Calculated properties

Si0.5Ge0.5(100)-(2×1) surface, each dimer atom capped by one H, etch step H2O2(g) → H2O (near the surface, with no covalent bond to it) + O (on its neighbour Si and a further Si), with the surface's Si-Si parted (the first reaction of H2O2 near the Ge-Si back bond of (*Si)2(*SiH)GeH), near the site: one Si atom starts bonded to Si at 2.35, Ge at 2.38, Ge at 2.40, Ge at 2.41 Å, 1.22 nm² cell | HSE06-D3(BJ)//r2SCAN+rVV10 with a ωB97M-V cluster correction (remark: not checked against measurements; one random arrangement of the alloy) | reactant adsorption energy before reaction (negative means binding): -0.26 eV | reaction energy with the separated reactants as the zero of energy: -5.20 eV
clean cation-polar (A) InP(111)-2×2 surface, reaction SiH4(g) → SiH3* + H* (dissociative adsorption; SiH3 goes to the P atom and H to the In atom) at two bonded surface atoms (bare In and bare P), lateral cell area of 1.80 nm² | RPBE//r2SCAN+rVV10 (remark: not checked against measurements) | reactant adsorption energy (negative if bound): 0.11 eV | reaction energy with the separated reactants as the zero of energy, to the product: 0.53 eV | reaction energy for the lowest-energy site found, from separated reactants to product: -0.08 eV
(110)-oriented silicon in which every top surface atom carries one H atom, etch step (*Si)(*SiH)2SiCl + HF(g) → (*Si)(*SiH)SiClF + *SiH2 (HF breaking the Si-Si chain bond), 1.25 nm² slab model | rev-vdW-DF2//r2SCAN+rVV10 (remark: not checked against measurements) | E_ads of the reactant (negative if bound): -0.22 eV | product energy minus the sum of the isolated reactant energies: 0.28 eV
bare GaN(0001)-2×2 surface with Ga adatoms, reaction NH2N(CH3)2(g) → NH2* + N(CH3)2* (dissociative adsorption; NH2 goes to the Ga rest atom and N(CH3)2 to the Ga adatom) at an adatom and the nearest rest atom (bare Ga and bare Ga), lateral cell area of 1.05 nm² | HSE06-D3(BJ)//r2SCAN+rVV10 (remark: not checked against measurements) | reactant adsorption energy (negative if bound): -1.66 eV | reaction energy with the separated reactants as the zero of energy, to the product: -3.59 eV
3C-SiC(001) (2×1), H-covered apart from the site, reaction Si2H6(g) → SiH3* + SiH3* (dissociative adsorption) at the two atoms of one dimer (bare Si and bare Si), lateral cell area of 1.52 nm² | RPBE//r2SCAN+rVV10 (remark: not checked against measurements) | reactant adsorption energy (negative if bound): 0.08 eV | reaction energy with the separated reactants as the zero of energy, to the product: -1.83 eV
fluorinated (10-10) facet of wurtzite-phase ZnO carrying 11.9 F per square nanometre, ligand transfer F* + Al(NMe2)3 → NMe2* + AlF(NMe2)2, which hands NMe2 to a top Zn atom (originally bonded to 4 F and 1 O), A = 1.34 nm² per surface cell | rev-vdW-DF2//r2SCAN+rVV10 (remark: not checked against measurements; its electronic state is in doubt; the surface is metastable, as it has a lower form) | reactant adsorption energy before reaction (negative means binding): -2.36 eV | energy of the adsorbed products relative to the separated reactants, before desorption: -2.49 eV | ΔE_des of the gaseous product: 1.36 eV
α-cristobalite SiO2(101) terminated by 4.9 non-geminal single silanol groups per nm², reaction O-Hf(C5H5)(NMe2)2* + N2H4 → O-Hf(C5H5)(NMe2)(NHNH2)* + HNMe2 (co-reactant's ligand exchange; following O-H* + HfCp(NMe2)3 → O-Hf(C5H5)(NMe2)2* + HNMe2; the grafted Hf is bonded to one O of the surface), lateral cell area of 1.63 nm² | r2SCAN+rVV10 (remark: not checked against measurements) | reactant adsorption energy (negative if bound): -0.92 eV | energy of the separated products relative to the separated reactants: -0.45 eV | E(adsorbed products) − E(separated reactants), before desorption: -0.64 eV | energy of desorption of the gaseous product: 0.20 eV
clean GaAs(111)A-2×2, reaction GaCl3(g) → GaCl2* + Cl* (dissociative adsorption; GaCl2 goes to the As atom and Cl to the Ga atom) at two bonded surface atoms (bare Ga and bare As), 1.66 nm² cell | ωB97M-V//r2SCAN+rVV10 (remark: not checked against measurements) | reactant adsorption energy (negative if bound): -1.82 eV | reaction energy for the lowest-energy site found, from separated reactants to product: 0.21 eV
InF3(01-12), ligand transfer F* + Si(CH3)3(NMe2) → NMe2* + SiF(CH3)3, which hands NMe2 to a top In atom (originally bonded to 6 F), A = 1.17 nm² per surface cell | RPBE//r2SCAN+rVV10 (remark: not checked against measurements) | reactant adsorption energy before reaction (negative means binding): 0.48 eV | ΔE (separated reactants → separated products): -0.39 eV | energy of the adsorbed products relative to the separated reactants, before desorption: 0.29 eV
(111)-oriented germanium in which every top surface atom carries one H atom, etch step (*Ge)SiH(OH)2 + H2O(g) → *GeH + SiH(OH)3(g) (H2O breaking the last Si-Ge back bond), 1.25 nm² slab model | rev-vdW-DF2//r2SCAN+rVV10 (remark: not checked against measurements) | E_ads of the reactant (negative if bound): -0.40 eV | ΔE_rxn with reactants and products at infinite separation: -0.63 eV | reaction energy ΔEr (free reactants to adsorbed products, desorption excluded): -0.86 eV | desorption energy E_des of the volatile product: 0.24 eV
diamond(100)-2×1 with two F per surface dimer, one on each atom, etch step (*C)2(*CF)CF + F(g) → (*C)2CF2 + *CF• (F• breaking the C-C dimer bond), A = 1.01 nm² per surface cell | HSE06-D3(BJ)//r2SCAN+rVV10 (remark: not checked against measurements) | reactant adsorption energy before reaction (negative means binding): -0.02 eV | reaction energy with the separated reactants as the zero of energy: 1.50 eV
clean GaSb(110), reaction Sb(CH3)3(g) → Sb(CH3)2* + CH3* (dissociative adsorption; Sb(CH3)2 goes to the Sb atom and CH3 to the Ga atom) at two bonded surface atoms (bare Ga and bare Sb), 1.58 nm² cell | RPBE//r2SCAN+rVV10 (remark: not checked against measurements) | reactant adsorption energy (negative if bound): -0.11 eV | reaction energy with the separated reactants as the zero of energy, to the product: -0.26 eV